At the GGA-PBEsol level, the band of the O-H stretch of weakly hydrogen-bonded OH bonded to Si (the lower in wavenumber of 2 such; 2 modes per cell) at the reacting site before the step O-H* + HfCl4 → O-HfCl3* + HCl on alpha-cristobalite SiO2 (101) surface carrying 4.9 × 10¹⁴ single silanols/cm² (supercell cross-section 1.6 nm²) (remark: not checked against measurements; rough, from few k-points) shows a total in-plane IR intensity per cell (both components added) of 1100 km/mol.